Calculated properties

crystal & symmetry & system & method & remark & result \\
\hline
ZrPtGa & P63/mmc & +1.5% uniaxial strain along [11-20] & HSE06 hybrid DFT & doubtful & strain energy 2.830 meV atom⁻¹ \\
RuCu3Al4 & Cmmm & - & HSE06 hybrid DFT & - & E$_f$ -0.43 eV/atom \\
Mo1 S6 Se2 Sn3 & P3m1, No. 156 & - & rVV10 & - & near-Fermi-level density of states (DOS, window half-width ≈ 0.4 eV) 0.294 states/eV per atom \\
Ag1 Co1 Ga1 Zn1 & F$\bar{4}$3m, No. 216 & - & MACE-MPA-0 (machine-learned potential) & - & E$_f$ 0.04 eV/atom \\
Al6 As2 P3 Sb1 & Cm, No. 8 & lattice fixed to that of Ga$_6$P$_3$SbAs$_2$ & HSE06 hybrid DFT & - & computed band-gap energy 1.76 eV \\
Ra2 Se3 Sr1 & Immm, No. 71 & - & DFT (PBEsol) & - & maximum phonon frequency at Γ (simulation cell) 138.6 cm-1 \\
Al5 Nb1 Rh4 & P4/mmm, No. 123 & - & HSE06 hybrid DFT & - & elastic constant C$_{33}$ 290.3 GPa; elastic constant C$_{44}$ 128.2 GPa; Voigt-Reuss-Hill Poisson ratio ν$_{VRH}$ 0.269; polycrystalline longitudinal sound velocity 6.703 km/s; polycrystalline transverse sound velocity 3.769 km/s; elastic Debye temperature θ$_D$ 521.0 K \\
Y2GaTe & R-3m & on the lattice of La2GaTe & DFT-LDA & - & near-Fermi-level density of states (DOS, window half-width ≈ 0.2 eV) 0.559 states/eV per atom; average Fermi velocity 4.086 10⁵ m/s \\
Br5 Ga1 K4 & I4, No. 79 & ε$_{biax}$ = +1% in the (001) plane & r2SCAN meta-GGA & - & strain energy 0.842 meV atom⁻¹; ⟨σ$_∥$⟩ (tension positive) 0.377 GPa \\
Cs1 In1 Rb1 Te2 Tl1 & Pm, No. 6 & - & HSE06 hybrid DFT & - & volume 44.8 Å³/atom \\
Al3 Mo1 & P6$_3$/mmc, No. 194 & - & r2SCAN meta-GGA & - & near-Fermi-level density of states (DOS, window half-width ≈ 0.2 eV) 0.685 states/eV per atom \\
SiGe3O8 & P-4 & -1.2% biaxial strain in the (001) plane & EV93 & - & computed band-gap energy 4.66 eV \\